A surface Mo atom (bonded to 10 Mo, and to O of the adsorbate; level with the adsorbate-free surface's top heavy atom; one of 2 alike) beside reacted N2O (split into N2 (on Mo) and O (on Mo)) on clean Mo(110) surface (surface coverage 0.89 nm⁻²) was studied in r2SCAN ΔSCF on r2SCAN+rVV10 geometries (remark: other products may be lower), where its core-level Mo 3d5/2 binding energy (from the Fermi level, calibrated to one measured line) equals 227.83 eV, its core-level Mo 3d5/2 binding-energy shift (relative to the substrate's own line) equals -0.06 eV, its initial-state part of the Mo 3d5/2 shift (relative to the substrate's own line) equals 0.03 eV and its final-state (screening) part of the Mo 3d5/2 shift (relative to the substrate's own line) equals -0.09 eV.